Computed values

| Compound | Space group | Method | Volume [Å³/atom] |
|---|---|---|---|
| Ca4P2ClBr | P2/m | r2SCAN | 26.3 |